Calculated properties

Task: estimate the DFT-r2SCAN result for an O atom (bonded to 1 In, 1 Ga and 1 Zn; 2.90 Å from the defect) at an O vacancy holding one H (charge -1; as H on metal; the missing O was bonded to 2 In, 1 Ga and 1 Zn; nearest metals Zn at 1.8 Å, Ga at 1.9 Å, In at 2.0 Å, In at 2.6 Å and In at 3.8 Å) in low-density a-InGaZnO₄ model with ρ = 5.24 g·cm⁻³ (remark: such values missed their lab check; a learned potential made the glass; it may ionize in a larger cell; metals trap two of the electrons, and in HSE06 such forms are almost never as stable as charge +1).
Answer: ¹⁷O C_Q 5.24 MHz and electric field gradient asymmetry parameter 0.36